formula & space group & method & result \\
\hline
BaP$_{10}$ & Cmc2$_{1}$ & DFT-r2SCAN & modulus of elasticity in shear 21.0 GPa; Young's modulus 51.0 GPa; lateral contraction ratio ν 0.22; D$_{calc}$ 2.94 g/cm^3; bulk modulus 25.9 GPa; elastic anisotropy (universal index) 2.4 \\
SrAg3Al2 & Pnma & DFT-r2SCAN & PDOS(E$_{F}$) of strontium 4d orbitals per eV per atom of Sr 0.67; PDOS(E$_{F}$) of silver 4d orbitals per eV per atom of Ag 0.056; PDOS(E$_{F}$) of aluminum 3p orbitals per eV per atom of Al 0.50 \\
Ti$_{2}$Cu$_{2}$Zn & I4/mmm & DFT-r2SCAN & Fermi-level density of states 0.39 per eV per atom \\
FePd$_{6}$Pt & P4/mmm & DFT-r2SCAN & magnitude of the Fe spin magnetic moment with spin-orbit coupling 3.59 μB; magnitude of the Pd spin magnetic moment with spin-orbit coupling 0.32 μB; magnitude of the Pt spin magnetic moment with spin-orbit coupling 0.21 μB; total spin magnetic moment with spin-orbit coupling 5.51 μB per formula unit \\